Q: What does r²SCAN+rVV10 give for a sheet of BaSe2O5 [C2/c] (1 layer)?
A: The ionization potential is 6.58 eV.

Q: What does DFT (PBEsol) give for the (010) facet of CuF4Na2 [P2_1/c, No. 14] (13.8 Å thick film)?
A: The ionization potential is 5.31 eV.

Task: estimate the HSE06 hybrid DFT result for the (010) facet of NaO8S2Tm [P2_1/m, No. 11] (3.4 Å thick film).
Answer: ionization potential 8.27 eV

Task: estimate the DFT-LDA result for the (010) surface of Ge3Se2Te [P21/m] (8.1 Å film).
Answer: ionization potential 4.81 eV

Q: What does DFT (PBEsol) give for the (11-20) facet of F6InVZn [P312, No. 149] (10.7 Å thick film)?
A: The ionization potential is 4.63 eV.

Q: What does r2SCAN meta-GGA give for the (10-11) facet of hexagonal gadolinium oxysulfide [P-3m1, No. 164] (11.8 Å thick film)?
A: The ionization potential is 2.17 eV.

Task: estimate the DFT-LDA result for a sheet of InSnSe3 [P-31m] (2 layers).
Answer: ionization potential 5.82 eV

Task: estimate the r²SCAN+D4 result for a freestanding sheet of O2SrTl2 [R-3m, No. 166] (3-layer).
Answer: ionization potential 5.15 eV